Calculated properties

r2SCAN gives orthorhombic SrMg$_{5}$Sn$_{2}$ [No. 71] a Fermi-level density of states of 0.28 per eV per atom.
r2SCAN predicts that monoclinic Sr$_{3}$Au$_{3}$Si [No. 12] has a Fermi-level density of states of 0.42 per eV per atom.
r2SCAN predicts that orthorhombic Ba$_{6}$Au$_{3}$F [No. 36] has a Fermi-level density of states of 0.95 per eV per atom.
r2SCAN predicts that orthorhombic ZrTi$_{2}$Bi [No. 63] has a Fermi-level density of states of 0.50 per eV per atom.
r2SCAN+rVV10 predicts that La5GeBi2 [Pnma] has a Fermi-level density of states of 0.62 per eV per atom.
r2SCAN gives orthorhombic Mn$_{2}$Ga [No. 62] a Fermi-level density of states of 0.58 per eV per atom.
r2SCAN predicts that tetragonal LaFeRhGe$_{2}$ [No. 119] has a Fermi-level density of states of 0.44 per eV per atom.
r2SCAN predicts that monoclinic Tb$_{3}$Co$_{2}$Ge$_{4}$ [No. 12] has a Fermi-level density of states of 0.46 per eV per atom.